1. MgAgSeSO6 [Cm]: r2SCAN+D3(BJ) (remark: doubtful: the cell and its end members may not have kept one structure) E_mix (ref. MgAgSe2O6 and MgAgS2O6, both C2/m) 38.23 meV per atom